Q: What does rev-vdW-DF2 give for (CH₃)₂NNH₂ adsorbed on N-precovered Rh(111) with 6.0 N atoms per nm² (supercell area of 1.01 nm²) (remark: the layer has a lower arrangement that the search missed)?
A: The nearest surface Rh distance from adsorbate N is 2.12 Å, the r$_{max}$(C–N), adsorbate-internal bonds is 1.48 Å and the r(N–N) within the adsorbate is 1.47 Å.